Calculated properties

r2SCAN predicts that Cr₅N₆ (P6₃/mcm, #193) has a net magnetic moment μ of 0.00 μ_B/atom. r2SCAN predicts that Ba2MgC6O6N6 (R-3) has a net magnetic moment μ of 0.00 μ_B/atom. HSE06 predicts that ScInS2 (R-3m) has a net magnetic moment μ of 0.00 μ_B/atom. r2SCAN predicts that LiAlGeSe₄ (I4̄, #82) has a net magnetic moment μ of 0.00 μ_B/atom. r2SCAN gives Zr₂AuZn (Pmmn, #59) a net magnetic moment μ of 0.43 μ_B/atom. r2SCAN predicts that Ce3Ag4Sn4 (Immm) has a net magnetic moment μ of 0.00 μ_B/atom. r2SCAN+rVV10 gives Bi₈Se₇ (P3̄m1, #164) a net magnetic moment μ of 0.00 μ_B/atom. r2SCAN0 gives Ba₇PbAl₁₆O₃₂ (P3, #143) a net magnetic moment μ of 0.00 μ_B/atom. r2SCAN predicts that L12 HfAl3 (Pm-3m) has a net magnetic moment μ of 0.00 μ_B/atom. r2SCAN gives AgCO2N3 (Pbcm) a net magnetic moment μ of 0.00 μ_B/atom. r2SCAN predicts that Ti₆HgTl (Pm3̄, #200) has a net magnetic moment μ of 0.00 μ_B/atom. r2SCAN+U gives MnTi₇F₂₄ (P1̄, #2) (remark: the magnetic order is undecided) a net magnetic moment μ of 0.34 μ_B/atom.